Within r2SCAN, the (100) surface of Cu2GaAsSe4 (space group I-42m) (11.4 Å film) is found to have a theoretical E_gap of 0.00 eV.